| Compound | Space group | Case | Theory | Electron affinity [eV] |
|---|---|---|---|---|
| GaIn3P4 (0 1 0) surface | #8 | thickness t = 6.1 Å | PBEsol | 4.39 |